## amorphous Ge41Si25Se29S5
r²SCAN+rVV10 results
remark: a learned potential made the glass
harmonic heat capacity (500 K): 0.391 J/(g K)
harmonic heat capacity (600 K): 0.396 J/(g K)

## glassy Hf₀.₅₄Si₀.₃₆Al₀.₁O₁.₉₅
DFT (r2SCAN) results
remark: a learned potential made the glass
static dielectric constant: 10.947